Crystal; System; Theory; Remark; Result
a-Ga-Zn-O (cation ratio Ga:Zn = 1:5); "O atom (bonded to 1 Ga and 3 Zn; 3.36 Å from the defect) at an O vacancy holding one H (charge +1; as H on metal; the missing O was bonded to 1 Ga and 2 Zn; nearest metals Zn at 1.7 Å, Zn at 1.9 Å, Ga at 2.4 Å, Zn at 2.8 Å and Zn at 2.8 Å)"; LAK on r²SCAN geometries; "such values missed their lab check; a learned potential made the glass"; quadrupole coupling C_Q of ¹⁷O 1.68 MHz
amorphous Ga2O3; "O atom (bonded to 3 Ga; 3.71 Å from the defect) at interstitial H (charge -1; as a hydroxyl; nearest metals Ga at 2.4 Å, Ga at 2.4 Å, Ga at 2.6 Å, Ga at 2.6 Å and Ga at 2.6 Å)"; LAK on r²SCAN geometries; "such values missed their lab check; a learned potential made the glass; metals trap two of the electrons; includes a lasting rearrangement of the glass"; quadrupole coupling C_Q of ¹⁷O 5.03 MHz
amorphous In-Ga-Zn oxide (In:Ga:Zn = 4:1:1); "O atom (bonded to 2 In and 1 Zn; 2.99 Å from the defect) at an O vacancy with one H 4.0 Å away (charge -1; as H on metal; the missing O was bonded to 4 In; the metals nearest to the vacant site are In at 1.7 Å, In at 1.9 Å, In at 2.0 Å, Zn at 3.7 Å and Ga at 3.8 Å)"; DFT (r2SCAN); "such values missed their lab check; a learned potential made the glass; metals trap two of the electrons, and in HSE06 such forms are almost never as stable as charge +1"; "quadrupole coupling C_Q of ¹⁷O 5.61 MHz; field-gradient asymmetry η 0.30"
InGaZnO4 with an amorphous structure; "O atom (bonded to 2 In and 2 Zn; 3.04 Å from the defect) at an O vacancy holding one H (charge -1; as H on metal; the missing O was bonded to 2 In and 2 Zn; nearest metals Zn at 1.8 Å, Zn at 2.0 Å, In at 2.1 Å, In at 2.6 Å and Zn at 3.8 Å)"; HSE06 on r²SCAN geometries; "such values missed their lab check; a learned potential made the glass; it may ionize in a larger cell; metals trap two of the electrons, and in HSE06 such forms are almost never as stable as charge +1"; quadrupole coupling C_Q of ¹⁷O -3.35 MHz